Calculated properties

HSE06 run on Ga2AlPAs2 [Imm2] finished: lattice constant a = 3.963 Å, lattice constant b = 11.89 Å, lattice constant c = 5.601 Å, density = 4.369 g/cm³, mean distance to the nearest neighbour = 2.400 Å, shortest distance between two atoms = 2.373 Å
PBEsol run on rhombohedral Ga2 In1 Rh1 Sc4 [R-3m], (11-20) slab, 9.5 Å thin film finished: work function = 3.58 eV
PBEsol run on monoclinic Ag1 Sn1 Te3 Y1 [P21/m], neutral Ag vacancy, 24-atom supercell, referenced to the pure elements finished: defect formation energy = 0.78 eV
r²SCAN run on tetragonal Al6 Au2 Ba2 Si3 [I4mm], neutral Al vacancy (4-fold site), 26-atom supercell, referenced to the pure elements finished: defect formation energy = 0.35 eV
PBEsol+DMFT run on hexagonal Ag1 Mg3 Rh1 Y3 Zn1 [P-6] finished: largest lasting moment of a d shell in the paramagnet = 0.009 μB, largest instantaneous moment of a d shell = 1.146 μB, mass enhancement of the quasiparticles = 1.005
PBEsol run on rhombohedral Fe3 Ge2 [R-3m] finished: density of states within about 0.2 eV of the Fermi level = 0.653 states/eV per atom, spin polarisation near the Fermi level = -55.79 %, shear modulus (Hill average) = 83.43 GPa, Young's modulus (Hill average) = 214.9 GPa, elastic constant C11 = 327.8 GPa, elastic constant C12 = 149.2 GPa
PBEsol run on orthorhombic magnesium cyanamide (MgCN2) [Pnma], (010) slab, 8.1 Å thin film finished: ionization potential = 5.38 eV
WC run on ScZrCoZn [F-43m] finished: energy of formation = -0.29 eV per atom
r²SCAN run on Ti2GaC MAX phase [P63/mmc], Cu substitutional on Ga, 25% Cu-doped finished: density of states within about 0.4 eV of the Fermi level = 0.476 states/eV per atom
LDA run on orthorhombic Co3 Ni3 Si6 Zr1 [Cmm2] (remark: doubtful: it includes the strain energy of another functional's geometry) finished: energy of mixing from ZrCo6Si6 and ZrNi6Si6 in the P6/mmm structure = 8.025 meV/atom
HSE06 run on monoclinic Cu3 P1 S1 Se3 [Cm], Cl substitutional on Se (site 1 of 2), 1 out of 12 finished: theoretical widest gap near the Fermi level = 0.858 eV, theoretical gap between filled and empty levels = 0.000 eV
MACE-MPA-0+D3(BJ) (machine-learned potential) run on HfGeO4 [I41/a], Cu substituting for Hf, 1 in 8 finished: substitution energy = 12.61 eV
HSE06 run on Ag4 Au1, thin (001)-oriented layer, around 10 Å thick, {100} surface in the parent cubic setting finished: density of states within about 0.2 eV of the Fermi level = 0.225 states/eV per atom
HSE06 run on TaRhNi2 [Amm2] finished: density of states within about 0.4 eV of the Fermi level = 0.287 states/eV per atom
PBEsol run on tetragonal Ba4 F10 Sn1 [I4/m] finished: shear modulus (Hill average) = 24.72 GPa, Young's modulus (Hill average) = 65.94 GPa, elastic constant C11 = 100.8 GPa, elastic constant C12 = 49.88 GPa, elastic constant C13 = 48.45 GPa
PBEsol run on orthorhombic Hf1 Ni1 Si3 Ti1 [Amm2] finished: theoretical band gap = 0.00 eV